{"formula": "polar orthorhombic HfO2", "sg": "No. 29", "case": "Mg replacing Hf adjacent to La replacing Hf, charge 0, spin 1/2, about C1 symmetry", "xc": "r2SCAN on HSE06 geometries", "remark": "the electron may be partly the host's own", "total spin population on the Hf atoms [electrons]": -0.03, "total spin population on the La atoms [electrons]": 0.00, "total spin population on the Mg atoms [electrons]": 0.00, "total spin population on the O atoms [electrons]": 1.03}